r2SCAN+rVV10 run on bare Pnma-NiSi(010) (shortest cell edge along b), surface Ni atom (bonded to 4 Si, and to I and Ti of the adsorbate; 0.2 Å above the adsorbate-free surface's top heavy atom) beside intact adsorbed TiI4, coverage 0.89 per nm² (remark: the thin slab distorts; the surface is metastable, as it has a lower form; partly dissociated, with a bond stretched by over 18%; at best metastable, as a reacted form is lower) finished: shortest bond length Ni-Si = 2.26 Å, longest bond length Ni-Si = 2.38 Å, bond length Ni-I (to the adsorbate) = 2.60 Å, bond length Ni-Ti (to the adsorbate) = 2.68 Å